Calculated properties

r2SCAN gives LaMg2Zn (F-43m) a NN La–Mg separation of 3.14 Å, a NN La–Zn separation of 3.14 Å and a d_NN(Mg–Mg) of 3.14 Å.